Calculated properties

Ti4MoN6 (space group C2/m, monoclinic) by r²SCAN => theoretical E_gap 0.00 eV
Ag12Ti5SnS18 (space group P1, triclinic) by HSE => theoretical E_gap 1.49 eV
LiCuZnTe2 (space group P-4m2), no spin by HSE => theoretical E_gap 0.35 eV
LaRh3O6 (space group C2/m) by HSE => theoretical E_gap 3.38 eV